DFT results

We ran r2SCAN on AgAuIn4 in P4/mmm and found that its formation energy is -0.2 eV per atom.

We ran r2SCAN on Zr4NbAl3 in P4/mmm and found that its formation energy is -0.4 eV per atom.